First-principles data

## clean SnO₂(110) (rutile), reaction Sn* + iPrOH(g) → Sn(OiPr)* + H* (on O) at a top Sn atom (originally bonded to 5 O), surface area of 1.29 nm² per cell
rev-vdW-DF2//r2SCAN+rVV10 results
remark: not checked against measurements; a state may be metastable; sensitive to the slab's thickness
ΔE of ligand uptake: -1.87 eV

## defective α-AlF₃(011̄2) surface with one AlF₃ added as an ad-unit, reaction Al(acnac)2* + F* + Hacnac(g) → Al(acnac)3* + HF(g) (acnac = 4-iminopent-2-en-2-olate) at the added Al atom (originally bonded to 5 F), surface area of 1.92 nm² per cell
r2SCAN+rVV10 results
remark: not checked against measurements; a state may be metastable; crowded by its periodic images
ΔE of ligand uptake: -0.28 eV

## HfF4(100), reaction Hf(tfac)* + F* + Htfac(g) → Hf(tfac)2* + HF(g) (tfac = trifluoroacetylacetonate) at a top Hf atom (originally bonded to 6 F), 1.52 nm² cell
r2SCAN+rVV10 results
remark: not checked against measurements; a state may be metastable
ΔE of ligand uptake: -0.08 eV

## β-ZrF₄(100) slab with one ZrF₄ unit added, reaction Zr* + DME(g) → Zr(DME)* (DME = 1,2-dimethoxyethane) at the added Zr atom (originally bonded to 6 F), surface area of 1.54 nm² per cell
ωB97M-V//r2SCAN+rVV10 results
remark: not checked against measurements
ΔE of ligand uptake: -2.39 eV

## (0001) surface of fluorinated α-Al₂O₃, 10.2 F atoms/nm², reaction Al(OH)2* + F* + H2O(g) → Al(OH)3* + HF(g) at a top Al atom (originally bonded to 3 F and 3 O), 1.37 nm² supercell with the surface rebuilt
ωB97M-V//r2SCAN+rVV10 results
remark: not checked against measurements; a state may be metastable; the surface has many rebuilt forms, and lower ones may exist
ΔE of ligand uptake: -0.07 eV

## fluorinated monoclinic HfO2(-111), with 18.3 F per nm², reaction Hf(dmae)2* + F* + Hdmae(g) → Hf(dmae)3* + HF(g) (dmae = 2-dimethylaminoethoxide) at a top Hf atom (originally bonded to 6 F; already out on the surface, 6.3 Å from its lattice site), in a rebuilt form of the surface, 1.31 nm² cell
rev-vdW-DF2//r2SCAN+rVV10 results
remark: not checked against measurements; crowded by its periodic images; includes a rearrangement of the surface; the surface has many rebuilt forms, and lower ones may exist; the surface is metastable, as it has a lower form
ΔE of ligand uptake: 0.26 eV

## SnF₄ surface with (001) orientation, reaction Sn(NMe2)2* + F* + HNMe2(g) → Sn(NMe2)3* + HF(g) at a top Sn atom (originally bonded to 6 F), surface area of 1.65 nm² per cell
r2SCAN+rVV10 results
remark: not checked against measurements; a state may be metastable
ΔE of ligand uptake: 0.99 eV

## bare (111) facet of bixbyite-structured Y₂O₃, reaction YCl3(THF)* + THF(g) → YCl3(THF)2* at a top Y atom (originally bonded to 5 O), surface area of 1.94 nm² per cell
r2SCAN+rVV10 results
remark: not checked against measurements; a state may be metastable
ΔE of ligand uptake: -0.59 eV